Computed values

At the PBEsol+SOC level, Cu₄Ni₃Rh (I4/mmm) shows a density of states within about 0.2 eV of the Fermi level of 1.413 states/eV per atom, a largest spin moment on one atom of 0.427 μB and a largest orbital moment on one atom, in size of 0.046 μB.
According to DFT (PBEsol), Mo₄Nb₂Ta (R3m) has a density of states within about 0.2 eV of the Fermi level of 0.956 states/eV per atom.
At the WC level, Zr2InN (P63/mmc) (+1% uniaxial strain along [0001]) shows a density of states within about 0.2 eV of the Fermi level of 0.412 states/eV per atom.
According to DFT (PBEsol), Zr5In2Sn (I4/mmm) has a density of states within about 0.2 eV of the Fermi level of 0.888 states/eV per atom.
At the HSE12 level, FeRh4ZnPb2 (P4/mmm) shows a density of states within about 0.2 eV of the Fermi level of 0.211 states/eV per atom, a spin polarisation near the Fermi level of -10.72 % and a largest spin moment on one atom of 3.571 μB.
At the DFT (LDA) level, OsMoTa₂ (Fm3̄m) ((111) plane strained biaxially by +4.5%) shows a density of states within about 0.2 eV of the Fermi level of 0.262 states/eV per atom and a mean Fermi velocity of 4.554 10⁵ m/s.
According to PBEsol+U, Cd₆Si₂NF (Fm3̄m) has a density of states within about 0.2 eV of the Fermi level of 0.386 states/eV per atom.
According to DFT (r2SCAN), Hf3Mo2C2N3 (R3m) (at 5 GPa) has a density of states within about 0.2 eV of the Fermi level of 0.352 states/eV per atom.
At the OFR2 level, OsMnSi₂ (P2₁) shows a density of states within about 0.2 eV of the Fermi level of 0.654 states/eV per atom, a spin polarisation near the Fermi level of 2.07 % and a largest spin moment on one atom of 2.398 μB.
At the hybrid DFT (HSE06) level, Pd₂BaSb₂ (I4/mmm) (+3.6% uniaxial deformation along [100], cell otherwise fixed) shows a density of states within about 0.2 eV of the Fermi level of 0.364 states/eV per atom.
According to DFT (PBEsol), Co4PtRh3 (R3m) (at 2.5 GPa) has a density of states within about 0.2 eV of the Fermi level of 1.246 states/eV per atom, a spin polarisation near the Fermi level of -17.31 % and a largest spin moment on one atom of 1.797 μB.
According to vdW-DF3-opt2, PbRhSc₃Y₃Si (P6̄) ((0001) plane strained biaxially by -3.6%) (remark: doubtful: the average over energy may be far from the value at the Fermi level itself, and can even change the other way) has a density of states within about 0.2 eV of the Fermi level of 1.034 states/eV per atom.
At the HSE12s level, Nb₅Ta₄ (P3̄m1) shows a density of states within about 0.2 eV of the Fermi level of 1.158 states/eV per atom.
According to DFT (r2SCAN), Ga₄InHg₂ (C2/m) has a density of states within about 0.2 eV of the Fermi level of 0.388 states/eV per atom.
According to DFT (PBEsol), BaSrCuP2 (Cmc21) has a density of states within about 0.2 eV of the Fermi level of 0.607 states/eV per atom.
According to mBEEF, isoferroplatinum (Pt₃Fe) (+1.6% uniaxial deformation along [111], cell otherwise fixed) (remark: not the ground state) has a density of states within about 0.2 eV of the Fermi level of 0.842 states/eV per atom, a mean Fermi velocity of 4.066 10⁵ m/s, a spin polarisation near the Fermi level of -20.75 %, a largest spin moment on one atom of 3.513 μB, an energy relative to the unstrained cell of 4.442 meV/atom and a uniaxial stress, positive in tension of 6.218 GPa. Experiment gives unstrained Pt3Fe (Pm-3m) an ordered moment of 3.3 μB (for Fe).
According to rMS-RPBEl, Ti5Cd3 (Cmmm) has a density of states within about 0.2 eV of the Fermi level of 1.106 states/eV per atom.
According to DFT (LDA), Ti3MoSi4 (Pm) (-4.5% biaxial strain in the (001) plane, other dimensions held) has a density of states within about 0.2 eV of the Fermi level of 0.522 states/eV per atom.
According to PBEsol+SOC, Al₃Co₃NbTi (Pmm2) has a density of states within about 0.2 eV of the Fermi level of 1.030 states/eV per atom, a largest spin moment on one atom of 1.031 μB and a largest orbital moment on one atom, in size of 0.052 μB.
According to DFT (PBEsol), GaNi₅P (P4/mmm) ((100) plane strained biaxially by -0.8%) has a density of states within about 0.2 eV of the Fermi level of 0.178 states/eV per atom, an energy relative to the unstrained cell of 1.465 meV/atom and a mean in-plane stress, positive in tension of -2.679 GPa.
At the DFT (LDA) level, Ti3Ru2Cu (P-3m1) shows a density of states within about 0.2 eV of the Fermi level of 0.598 states/eV per atom.
According to r2SCAN-L, CaMgAuSi2 (I-4m2) (on the lattice of SrMgAuSi2) has a density of states within about 0.2 eV of the Fermi level of 0.222 states/eV per atom.
At the AM05 level, NiRhRu₄ (P3m1) (at 2.5 GPa) shows a density of states within about 0.2 eV of the Fermi level of 1.030 states/eV per atom.
At the AM05 level, Sc2TiCu (P4/mmm) (-1.5% uniaxial strain along [001]) shows a density of states within about 0.2 eV of the Fermi level of 1.199 states/eV per atom and a mean Fermi velocity of 2.328 10⁵ m/s.
According to LDA (VWN), PbSnV₆ (Pm3̄) has a density of states within about 0.2 eV of the Fermi level of 1.643 states/eV per atom.
According to DFT (PBEsol), GaCuMn₄C₂ (P6̄m2) has a density of states within about 0.2 eV of the Fermi level of 0.537 states/eV per atom, a spin polarisation near the Fermi level of -15.00 % and a largest spin moment on one atom of 2.242 μB.
According to DFT (PBEsol), CoPrSi (P4/nmm) has a density of states within about 0.2 eV of the Fermi level of 2.145 states/eV per atom, a spin polarisation near the Fermi level of 68.40 % and a largest spin moment on one atom of 1.919 μB.
According to DFT (r2SCAN), Ni₇Zr (P6̄m2) has a density of states within about 0.2 eV of the Fermi level of 1.339 states/eV per atom, a spin polarisation near the Fermi level of -70.23 % and a largest spin moment on one atom of 0.636 μB.
At the AM05 level, In₃Au₃Ni₃Pd (P3m1) ((0001) plane strained biaxially by -0.8%) shows a density of states within about 0.2 eV of the Fermi level of 0.533 states/eV per atom.
At the HSEsol level, AgRhSi2 (P21/m) shows a density of states within about 0.2 eV of the Fermi level of 0.194 states/eV per atom.
According to HSE12, Ti₃Si₅Ge (C2) has a density of states within about 0.2 eV of the Fermi level of 0.297 states/eV per atom.
According to DFT (r2SCAN), L12 Pt₃Er (remark: doubtful) has a density of states within about 0.2 eV of the Fermi level of 2.458 states/eV per atom.